Computed values

| compound | symmetry | case | theory | result |
|---|---|---|---|---|
| intermetallic SrZrPt2Bi2 | R3m, no. 160 | under biaxial strain of +2.25% in the (0001) plane, other dimensions fixed | r²SCAN+rVV10 | density of states within about 0.2 eV of the Fermi level 0.100 states/eV per atom |
| Na2K2GeSe4 | Fddd, no. 70 | - | HSEsol | calculated band gap 2.33 eV |